{"formula": "*C₂H₅ → *CH₃CH + *H over Ru(0001)", "xc": "RPBE//rev-vdW-DF2", "activation barrier from the adsorbed reactant [eV]": 0.28}
{"formula": "a-InGaZnO₄", "case": "In atom (with a share of the trapped electrons; neighbours O at 2.13, 2.15 and 2.18 Å; nearest metal Ga at 2.95 Å; 4.61 Å from the defect) at interstitial H (charge -1; as a hydroxyl; nearest metals Ga at 2.2 Å, Ga at 2.5 Å, Ga at 2.7 Å, Zn at 2.8 Å and In at 3.0 Å)", "xc": "LAK ΔSCF on r2SCAN geometries", "remark": "not checked against measurements; a learned potential made the glass; metals trap two of the electrons, and in HSE06 such forms are almost never as stable as charge +1; includes a lasting rearrangement of the glass; without the cell's charged background, about 0.2 eV higher per unit of positive charge", "core-level In 3d binding-energy shift (relative to its element's mean in the defect-free film) [eV]": -0.36}
{"formula": "CO(ads) on a-SiO₂, OH site density 4.1 /nm²", "case": "undissociated, 0.69 molecules/nm²", "xc": "r2SCAN+rVV10", "remark": "one small patch, and a learned potential made the glass; the surface is metastable, as it has a lower form", "net Bader charge on the adsorbate [e]": 0.02, "vacuum level shift on adsorption [eV]": 0.01}
{"formula": "diamond cubic elemental silicon", "case": "Pd_Si, charge -1, spin 1/2, about C1 symmetry, nucleus: Si with 4 Si at 2.35 to 2.36 Å, 5.97 Å from the atom with the most spin", "xc": "PBEsol on HSE06 geometries", "remark": "not the lowest state that a search found; the ground state is unsure", "net spin on the atom (in its Voronoi cell) [electrons]": 0.028}
{"formula": "the gas-phase reaction GaH2(OMe) → GaH2 + OMe", "xc": "a collision-limit estimate on r2SCAN-D4//PBE0-D3(BJ)", "remark": "not checked against measurements", "log10 of an upper bound on the high-pressure rate constant in s⁻¹ (200 °C)": -22.9, "log10 of an upper bound on the high-pressure rate constant in s⁻¹ (300 °C)": -15.7, "log10 of an upper bound on the high-pressure rate constant in s⁻¹ (400 °C)": -10.8}
{"formula": "m-hafnium dioxide", "case": "Y_Hf, net charge -1 e", "xc": "r2SCAN", "on-site force constant of Y (softest direction) [eV/Å²]": 18.2, "on-site force constant of Y (intermediate direction) [eV/Å²]": 20.9, "on-site force constant of Y (stiffest direction) [eV/Å²]": 22.0}
{"formula": "non-crystalline Si₃N₄ with 4.3 surface NH₂ and 4.3 surface NH per square nanometer", "case": "reaction [C4H10N]H* + Ru(EtCp)2 → [C4H10N]Ru(EtCp)* + EtCpH (Ru(EtCp)2 = bis(ethylcyclopentadienyl)ruthenium) at a full inhibitor layer of butylamine (bound by BuNH2 → C4H11N*; 1.7 per nm²), less one molecule per cell,, 1.16 nm² supercell", "xc": "r2SCAN+rVV10", "remark": "not checked against measurements; from a constrained structure, not a true saddle; its edge-sharing tetrahedra may be unusually reactive; one patch of a glass that a learned potential made; the slab has a lower form", "transition-state energy (relative to the separated reactants) [eV]": 3.85, "activation barrier (from the adsorbed state) [eV]": 4.89}
{"formula": "dissociation of adsorbed COOH into adsorbed CO and OH on the Si-terminated (112) surface of tetragonal MoSi₂", "xc": "rev-vdW-DF2", "remark": "this method missed its lab check", "activation barrier from the adsorbed reactant [eV]": 0.69}
{"formula": "Au impurity at the Σ5 (310)[001] symmetric tilt grain boundary in face-centered cubic Cu", "case": "lowest-energy site, one solute atom per 0.81 nm²", "xc": "r2SCAN", "shortest Au-Cu distance from the solute [Å]": 2.65, "Bader charge of the Au solute [e]": -0.44, "Voronoi volume of the Au solute [Å³]": 14.7}
{"formula": "zincblende aluminium arsenide", "case": "Co_Al, M_tot = 2 μ_B at q = 0, M_tot = 3 μ_B at q = -1", "xc": "HISS + one-dimensional multiphonon theory with HSE06 coupling", "remark": "from an extrapolated curve; near or past the s-wave limit, so it only shows fast capture; such values missed their lab check badly, and real capture can be far faster", "direct multiphonon capture cross-section at 300 K (hole capture at charge -1) [cm²]": 2e-13}